r²SCAN on HSE06 geometries run on rutile (titanium(IV) oxide), substitutional tungsten impurity at the titanium site, charge 0, spin 1, about Cs symmetry, nucleus: Ti with 6 O at 1.93 to 2.00 Å, 3.56 Å from the atom with the most spin (remark: hardly checked against measurements for such a metal; the orbital term is left out, and may be large; in a test radical the isotropic part was over 25% off the all-electron value) finished: dipolar hyperfine constant T for ⁴⁷Ti (A∥ = a_iso + 2T) = -0.01 MHz
HSE06 hybrid DFT run on m-zirconium(IV) oxide, pair made of a substitutional gallium impurity at the zirconium site and a substitutional titanium impurity at the zirconium site, charge 0, spin 1/2, about C1 symmetry, nucleus: Ti with 7 O at 1.85 to 2.48 Å, part of the defect, 1.96 Å from the atom with the most spin (remark: transition-metal guests' couplings missed their lab check; a lower, rearranged state exists; the orbital term is left out, and may be large) finished: dipolar hyperfine constant T for ⁴⁷Ti (A∥ = a_iso + 2T) = 0.21 MHz